DFT results

GGA-PBEsol gives an Al interstitial defect in 4H-SiC (in the lowest form on its migration path) (remark: a rival form or path lies close; not checked against measurements) a relaxation volume ΔV_rel of the +1 charge state, Fermi energy at the valence band edge of 14.3 Å3 and a relaxation volume ΔV_rel of the +1 charge state, Fermi energy at the conduction band edge of 14.5 Å3.